First-principles data

At the HSE06-D3//r2SCAN+rVV10 level, ClF3 on bare hex-La2O3(0001) (coverage 0.83 × 10¹⁴ cm⁻², molecular state) (remark: not checked against measurements; at best metastable, as a reacted form is lower in r2SCAN+rVV10) shows an adsorption energy E_ads (negative = exothermic) of -1.75 eV.

According to ωB97X-D3(BJ), an intermediate of the gas-phase ligand exchange Cu(P(CH3)3)(acac) + Al(CH3)3 → Cu(P(CH3)3)(CH3) + Al(acac)(CH3)2 (singlet, with both the old and the new bonds, off the path; acac: acetylacetonate) has an interatomic distance R(Cu-O) for the bond cleaved during the reaction of 2.05 angstrom, a Mayer bond order of the Cu–O bond broken in the reaction of 0.47, an interatomic distance R(Al-C) for the bond cleaved during the reaction of 2.05 angstrom, a Mayer bond order of the Al–C bond broken in the reaction of 0.78, a r_Cu–C (bond formed during the reaction) of 2.22 angstrom and a Mayer bond order of the Cu–C bond formed in the reaction of 0.37.

According to DFT (r2SCAN), an O atom (bonded to 1 Ga and 3 Zn; 2.62 Å from the defect) at interstitial H (charge -1; as H on metal; nearest metals Zn at 1.6 Å, Zn at 2.0 Å, Zn at 2.7 Å, Zn at 2.9 Å and Zn at 3.0 Å) in gallium zinc oxide (amorphous, 1 Ga per 2 Zn) (remark: such values missed their lab check; a learned potential made the glass; usually not the lowest form at this charge; includes a lasting rearrangement of the glass) has a ¹⁷O quadrupole coupling constant (C_Q) of -2.43 MHz and a ηQ of 0.88.

According to harmonic transition-state theory on optB88-vdW//rev-vdW-DF2, the H-transfer step from adsorbed CHCHCCH(O)CH2CH2CC to the Ir(100) surface, CHCHCCH(O)CH2CH2CC* → CCHCCH(O)CH2CH2CC* + H* (remark: the same calculation in rev-vdW-DF2 missed its lab check on barriers) has a log10 of the forward rate coefficient in s⁻¹ at 200 °C of 2.8, a log10 of the forward rate coefficient in s⁻¹ at 300 °C of 4.6, a log10 of the forward rate coefficient in s⁻¹ at 400 °C of 5.9 and a log10 kb (s⁻¹ per site, unit coverages) at 300 °C of 6.7.

At the binary-encounter-Bethe (BEB) theory on G0W0 levels//ωB97X-D3(BJ) level, gaseous Sr(C5Me5) (name: (pentamethylcyclopentadienyl)strontium) (remark: not checked against measurements) shows a total electron-impact ionization cross section at 8 eV of 2.91 Å², a total electron-impact ionization cross section at 10 eV of 5.09 Å², a total electron-impact ionization cross section at 12 eV of 6.92 Å², a total electron-impact ionization cross section at 15 eV of 10.4 Å², a total electron-impact ionization cross section at 20 eV of 17.3 Å² and a total electron-impact ionization cross section at 30 eV of 26.1 Å².

At the ωB97M-V with measured sublimation enthalpies and rev-vdW-DF2's formation energy of the solid level, the reaction 2 Ni(acac)2(g) + 14 Al(CH3)2Cl(g) + 13/2 H2(g) → Ni2Al3(s) + 4 Al(acac)(CH3)2(g) + 7 Al(CH3)Cl2(g) + 13 CH4(g) (acac: acetylacetonate) (remark: this method missed its lab check) shows a ΔH(298 K) of reaction of -18.90 eV.

At the DD-PBE0 on HSE06 geometries level, Hf at the Si position neighboring the O interstitial in beta-Si3N4 [#176] (charge state -1, total spin 1/2, approximate point group C1) (remark: this charge is never the stable one) shows a spin population summed over all Hf atoms of -0.01 electrons, a spin population summed over all N atoms of 0.53 electrons, a spin population summed over all O atoms of 0.49 electrons and a spin population summed over all Si atoms of 0.00 electrons.

According to LAK with a full core hole on r2SCAN geometries, an O atom (of a hydroxyl; neighbours In at 2.20 Å (which has 5 O), Zn at 2.27 Å (4 O), In at 2.49 Å (6 O); H at 0.977 Å; 0.98 Å from the defect) at interstitial H (charge +1; as a hydroxyl; nearest metals Zn at 2.6 Å, In at 2.6 Å, In at 2.6 Å, Zn at 3.0 Å and Ga at 3.0 Å) in amorphous In-Ga-Zn oxide (In:Ga:Zn = 2:1:1) (1 eV broadening, energy scale calibrated to ZnO's measured peak) (remark: not checked against measurements; a learned potential made the glass) has an O K-edge σ_abs at peak 1 of 2 of 1.31 Mb and a cross section at the 2nd of 2 maxima in the O K-edge NEXAFS of 1.01 Mb.

At the hybrid DFT (HSE06) level, Ga at the Sn position neighboring In at the Sn position in tetragonal rutile SnO2 (charge -1, spin 1/2, about Cs symmetry, nucleus: In with 6 O at 2.11 to 2.28 Å, part of the defect, 2.28 Å from the atom with the most spin) (remark: the isotropic part lacks core polarization) shows an isotropic part of the ¹¹⁵In hyperfine interaction of -54.5 MHz and an anisotropic ¹¹⁵In hyperfine interaction constant b (A∥ = a + 2b) of -2.04 MHz.

According to hybrid DFT (HSE06), a vacancy of In next to interstitial H in zinc-blende InP [F-43m] (charge -1, spin 1/2, about Cs symmetry, nucleus: In with 4 P at 2.53 to 2.59 Å, 6.41 Å from the atom with the most spin, mean of 2 alike) (remark: the isotropic part lacks core polarization) has an isotropic part of the ¹¹⁵In hyperfine interaction of 31.6 MHz and an anisotropic ¹¹⁵In hyperfine interaction constant b (A∥ = a + 2b) of 3.39 MHz.

At the hybrid DFT (HSE06) level, an extra carbon atom in an interstitial position near the SiO2/SiC(1-100) boundary (4H polytype) (1.1 Å inward from interface 1 in amorphous SiO2, bonded to 1 C + 1 O at q = +2 and to 1 O at q = -2) (remark: one site in one model; one charge is only metastable; includes a wider rearrangement of the stack; its rebonding leaves an atom further out short of a bond; this method missed its lab check; includes rebonding) shows a vertical -2 → -1 trap level referenced to the VBM of 4H-SiC of 1.61 eV, a reorganization energy in the final charge state, q = -2 → -1 of 1.86 eV and a configuration-coordinate difference ΔQ between the -1 and -2 charge states of 5.8 amu^½ Å.

At the all-electron r2SCAN ΔSCF on r2SCAN+rVV10 geometries level, a C atom (bonded to 2 H, N and C; one of 2 alike) of gaseous ethylenediamine (isolated-molecule calculation) shows a C 1s binding energy shift relative to C bonded to 4 H in gas-phase CH4 of 0.44 eV.